{"formula": "O interstitial near the SiO₂/GaN(1-100) interface", "case": "within the a-SiO₂ film, 0.7 Å away from interface no. 1, (2 Ga, 1 Si)-coordinated at net charge +2, (1 Ga, 1 Si)-coordinated at net charge -2", "xc": "DFT-HSE06", "remark": "one site in one model; includes a wider rearrangement of the stack; the defect moves or rebonds away from this site; this method missed its lab check", "energy of the +2/+1 transition level relative to the valence-band edge of GaN [eV]": 0.98, "E_CBM(GaN) − ε(+2/+1) [eV]": 2.23, "E(+2/+1) − E_V, with E_V of amorphous SiO₂ [eV]": 1.89, "trap level (+2/+1) below E_C of a-SiO₂ [eV]": 5.58, "energy of the +1/0 transition level relative to the valence-band edge of GaN [eV]": 1.02, "E_CBM(GaN) − ε(+1/0) [eV]": 2.19}
{"formula": "C replacing Ga near the interface between an Al₂O₃ overlayer and GaN(0001)", "case": "1.3 Å deep in GaN, interface 1, Ga-face (0001) GaN/Al₂O₃", "xc": "HISS", "remark": "one site in one model; the same calculation in HSE06 missed its lab check", "energy of the +1/0 transition level relative to the valence-band edge of GaN [eV]": 3.00}
{"formula": "near-interface N vacancy complexed with 2 H atoms for Si₃N₄ on the polar faces of GaN", "case": "1.4 Å deep in GaN, interface 1, Ga-face (0001) GaN/Si₃N₄", "xc": "TASK", "remark": "one site in one model; one charge is only metastable; its depth differs with its charge; the same calculation in HSE06 missed its lab check", "energy of the +1/0 transition level relative to the valence-band edge of GaN [eV]": 3.21}
{"formula": "H interstitial near the Al₂SiO₅/GaN(0001) interface", "case": "N-face (000-1) GaN against Al₂SiO₅, interface 2, 5.1 Å into the GaN, neighbours 1 N (charge +1) or 3 Ga (charge -1)", "xc": "DFT-HSE06", "remark": "one site in one model; a metastable level; this method missed its lab check", "energy of the 0/-1 transition level relative to the valence-band edge of GaN [eV]": 1.98, "E_CBM(GaN) − ε(0/-1) [eV]": 1.23, "E(0/-1) − E_V, with E_V of amorphous Al₂SiO₅ [eV]": 2.93, "trap level (0/-1) below E_C of a-Al₂SiO₅ [eV]": 2.79}
{"formula": "H interstitial near the HfO₂/GaN(0001) interface", "case": "a-HfO₂ on Ga-face GaN(0001), interface 1, 1.3 Å into the a-HfO₂, 1 O neighbours for q = +1, 2 Hf for q = -1", "xc": "DFT-r2SCAN", "remark": "one site in one model; a metastable level in HSE06; includes a wider rearrangement of the stack; the H stays a proton, with its electrons on the stack's own atoms; not converged with the cell's size; the same calculation in HSE06 missed its lab check", "energy of the 0/-1 transition level relative to the valence-band edge of GaN [eV]": 1.38}
{"formula": "a Ga vacancy near the interface of pseudomorphic Al0.25Ga0.75N on GaN(0001)", "case": "1.6 Å into the GaN from interface 2, the N face, (000-1), of GaN against Al0.25Ga0.75N, at a site bonded to 4 N", "xc": "DFT-r2SCAN", "remark": "one site in one model; the defect moves or rebonds away from this site; the same calculation in HSE06 missed its lab check", "energy of the +3/0 transition level relative to the valence-band edge of GaN [eV]": 0.13}
{"formula": "Al vacancy near the interface of Al₀.₅Ga₀.₅N strained in-plane to the GaN(0001) lattice", "case": "1.6 Å into Al₀.₅Ga₀.₅N from interface 1, Ga-face (0001) GaN against Al₀.₅Ga₀.₅N, site bonded to 4 N", "xc": "DFT-HSE06", "remark": "one site in one model; a metastable level; the defect moves or rebonds away from this site; this method missed its lab check", "energy of the +3/+2 transition level relative to the valence-band edge of GaN [eV]": 1.03, "E_CBM(GaN) − ε(+3/+2) [eV]": 2.19, "energy of the +3/+2 transition level relative to the valence-band edge of Al₀.₅Ga₀.₅N [eV]": 1.35, "E_CBM(Al₀.₅Ga₀.₅N) − ε(+3/+2) [eV]": 2.80}